{"compound": "monoclinic LiAuTe4", "space_group": "No. 13", "system": "(0 1 0) face, thickness t = 13.1 Å", "method": "PBEsol", "electron affinity χ [eV]": 3.73}
{"compound": "SnPbGe6S3Se5", "system": "sheet", "method": "PBE", "nearest-neighbor distance averaged over all atoms [angstrom]": 2.537, "z_max − z_min of the atomic positions [angstrom]": 8.634, "lattice parameter a [angstrom]": 3.966, "b lattice parameter [angstrom]": 8.706, "mean Sn–neighbor distance (3 nearest neighbors) [angstrom]": 2.776, "mean Pb–neighbor distance (3 nearest neighbors) [angstrom]": 2.807}
{"compound": "rhombohedral Si", "space_group": "No. 166", "system": "biaxially strained by -2.4% in the (111) plane", "method": "PBEsol", "lattice parameter a [angstrom]": 3.751, "c lattice constant [angstrom]": 9.525}
{"compound": "TaW6", "space_group": "C2/m", "method": "EAM (force field)", "Voigt–Reuss–Hill shear modulus [GPa]": 141.8, "aggregate Young's modulus Y (VRH) [GPa]": 365.6, "ν_VRH": 0.289, "aggregate compressional wave velocity VP [km s⁻¹]": 5.024, "S-wave velocity of the polycrystalline material [km s⁻¹]": 2.738, "θD^el [K]": 360.1}
{"compound": "triclinic Ga3In2AsN4", "space_group": "No. 1", "system": "Be incorporated on the Ga sublattice (BeGa) (site 1 of 3), 1 of 9 replaced", "method": "PBE0", "calculated E_LUMO − E_HOMO [eV]": 1.177, "total spin moment per cell [Bohr magnetons]": 1, "maximum spin magnetic moment on a single atom [Bohr magnetons]": 0.231}
{"compound": "orthorhombic SnHf2GeO8", "space_group": "No. 71", "method": "r2SCAN", "remark": "doubtful: it includes the strain energy of another functional's geometry", "mixing enthalpy with respect to Cmmm HfSnO4 and Cmmm HfGeO4 [meV atom⁻¹]": 5.049}
{"compound": "triclinic Ti2ZrHfN4", "space_group": "No. 2", "system": "Bi incorporated on the Ti sublattice (BiTi), 1 of 8 replaced", "method": "LDA", "D(E) averaged from about 0.4 eV below to about 0.4 eV above EF [states/eV per atom]": 0.375}
{"compound": "tetragonal VTiCN", "space_group": "No. 123", "method": "r2SCAN", "volume [Å^3/atom]": 9.3}
{"compound": "tetragonal MoTiN", "space_group": "No. 119", "system": "(1 0 0) face, thickness t = 8.5 Å", "method": "PET-MAD-S 1.6 (machine-learned potential)", "surface energy σ [J/m²]": 2.25}
{"compound": "NbN", "system": "(10-10)-oriented film, approximately 8 Å thick, with In on the outermost Nb sites", "method": "PBE", "nearest-neighbor distance averaged over all atoms [angstrom]": 2.195, "z_max − z_min of the atomic positions [angstrom]": 8.168, "distance from a substituted site to the nearest host atom in the film [angstrom]": 2.661}
{"compound": "tetragonal NiFe4", "space_group": "No. 87", "method": "EAM (force field)", "softest optical mode frequency at q = 0 (negative if unstable) [cm^-1]": 178.8}
{"compound": "rhombohedral AlScO3", "space_group": "No. 155", "method": "PBE", "remark": "doubtful", "directional harmonic mean hole mass ⟨1/mh*⟩⁻¹ [m_0]": 1.825}